DFT results

Within r2SCAN with independent particles and HSE06's gap, K2Sb4S7 (C2/c, #15) is found to have a spread in the absorption edge across light polarizations of 0.19 eV, an electronic contribution to the relative permittivity at the independent-particle level of 7.42, a maximum theoretical power conversion efficiency (PCE) of a solar absorber layer 500 nm thick of 14.1 % and an absorption coefficient at 589 nm of 0.12 per μm.